Computed values

r²SCAN run on Hf5TaFe6 (Cmmm) finished: formation energy = -0.1 eV/atom
r²SCAN run on ordered Hf1.5Zr0.5Pt (P4mm) finished: resistivity times mean free path along worst axis = 15.9 ×10⁻¹⁶ Ω m²
r²SCAN run on LaHfNi2 (P4/mmm) finished: reflectance (450 nm) = 48 %, reflectance (550 nm) = 49 %, reflectance (633 nm) = 52 %, reflectance (650 nm) = 51 %
r2SCAN+rVV10 run on Tl2CaUSe4 (P2/m) finished: volume = 29 Å³/atom
r²SCAN run on CdPt(PO4)2 (C2/m) finished: electron effective mass = 2.10 m_e
r2SCAN+rVV10 run on Sn3BiAs4 (Cmmm) finished: absorption of a small sphere in water (400 to 700 nm) = 5.8 μm²/μm³, absorption of a small sphere in water (700 to 1350 nm) = 2.7 μm²/μm³
r²SCAN run on Ag5Ga2Al4 (C2/m) finished: field gradient Vzz (Ga) = -7.57 ×10²¹ V/m², field gradient's asymmetry (Ga) = 0.52, quadrupole coupling size (Ga) = 31.3 MHz, highest NQR line (Ga) = 16.3 MHz
r2SCAN+rVV10 run on Tl3PmTb2S6 (C2/m) finished: nearest neighbours (Tb–S) = 2.76 Å, nearest neighbours (Pm–S) = 2.81 Å, nearest neighbours (Tl–S) = 3.19 Å
r²SCAN run on SrRhCuIn (R3m) finished: width of hyperbolic range = 0.00 eV, mean interband ε2 from 800 to 2500 nm = 15
r²SCAN run on Ca2Ni3CuP4 (P-4m2) finished: field gradient Vzz (Ca) = 0.71 ×10²¹ V/m², field gradient's asymmetry (Ca) = 0.40, quadrupole coupling size (Ca) = 0.700 MHz, highest NQR line (Ca) = 0.148 MHz, field gradient Vzz (Cu) = 0.19 ×10²¹ V/m², field gradient's asymmetry (Cu) = 0.00
r2SCAN+rVV10 run on CsCdHSe2 (Cmme) finished: electron density of states mass = 0.24 m_e, effective density of conduction states at 300 K = 3e+18 per cm³, distance to the next conduction band = 0.95 eV, hole mass = 1.1 m_e, hole density of states mass = 1.8 m_e, effective density of valence states at 300 K = 6.1e+19 per cm³
r2SCAN+rVV10 run on C14H20CoN10O8 (P-1) finished: bulk modulus = 28 GPa
r²SCAN run on W2Ru6B (Fm-3m) finished: colour CIELAB (L*) = 86, colour CIELAB (a*) = -1, colour CIELAB (b*) = 4, colour CIELAB (C*) = 4
r²SCAN run on Pd2B (Pnnm) finished: colour CIELAB (L*) = 70, colour CIELAB (a*) = -2, colour CIELAB (b*) = -3, colour CIELAB (C*) = 4
r2SCAN+rVV10 run on RbLi2YCl6 (R-3) finished: field gradient Vzz (Rb) = -4.27 ×10²¹ V/m², field gradient's asymmetry (Rb) = 0.00, quadrupole coupling size (Rb) = 13.8 MHz, highest NQR line (Rb) = 6.89 MHz, field gradient Vzz (Li) = 0.00 ×10²¹ V/m², field gradient Vzz (Y) = 2.22 ×10²¹ V/m²
r²SCAN run on V6W5Mn (Immm) finished: states at the Fermi level = 0.60 per eV per atom
r²SCAN run on In3Ga4Sn4 (Amm2) finished: electrons per atom (filled shells, In 5s) = 1.3, band centre from the Fermi level (filled shells, In 5s) = -4.59 eV, electrons per atom (filled shells, In 5p) = 1.7, band centre from the Fermi level (filled shells, In 5p) = -4.07 eV, electrons per atom (filled shells, Ga 4s) = 1.3, band centre from the Fermi level (filled shells, Ga 4s) = -5.46 eV
r2SCAN+rVV10 run on La4SnP2 (Cmcm) finished: bulk modulus = 60 GPa
HSE run on CsMnSn2Cl8 (P-1) finished: calculated least direct gap = 1.83 eV, calculated band gap with spin-orbit coupling = 1.81 eV
r²SCAN run on TiIr (Amm2) finished: unscreened plasma energy of free electrons = 3.87 eV, least unscreened plasma energy over polarisations = 3.33 eV, lowest plasmon = 12.85 eV, sunlight absorbed by an opaque piece = 43 %, daylight through a 10 nm film = 17 %, width of hyperbolic range = 0.00 eV
r2SCAN with spin–orbit coupling run on Li2BiIrO6 (R3) finished: magnetic anisotropy constant = 18.8 MJ/m³, magnetic anisotropy energy = 13 meV per magnetic atom, magnetic anisotropy field = 220 T, magnetic hardness parameter = 22.67, bound on the energy product = 9 kJ/m³, spin magnetisation = 0.21 T
r²SCAN run on BaCeO3 (Imma) finished: elastic constant (C44) = 47.8 GPa, elastic constant (C55) = 45.9 GPa, elastic constant (C66) = 37.8 GPa
r²SCAN run on ordered Sc3SiTe1.5Se0.5 (C2/m) finished: absorption of a small sphere in water (400 to 700 nm) = 15 μm²/μm³, absorption of a small sphere in water (700 to 1350 nm) = 6.1 μm²/μm³
r2SCAN+rVV10 run on La4AsTe2S (P2/m) finished: states at the Fermi level per eV per atom of its element (La 5d) = 0.66, states at the Fermi level per eV per atom of its element (La 4f) = 0.12, states at the Fermi level per eV per atom of its element (As 4s) = 0.003, states at the Fermi level per eV per atom of its element (As 4p) = 0.061, states at the Fermi level per eV per atom of its element (Te 5s) = 0.002, states at the Fermi level per eV per atom of its element (Te 5p) = 0.070